crystal  case  theory  remark  r(C-H) [Å]  r(C-Si) [Å]  vertical distance above the highest heavy atom of the adsorbate-free surface [Å]
dried amorphous SiO$_{2}$ substrate with exposed, strained silicon sites and 1.4 × 10¹⁴ free OH groups per cm²  C atom (bonded to 3 H and Si; one of 3 alike) of intact adsorbed SiMe3(NEt2), 0.69 nm⁻² coverage  r2SCAN+rVV10  one small patch, and a learned potential made the glass; the surface is metastable, as it has a lower form  1.09  1.86  1.5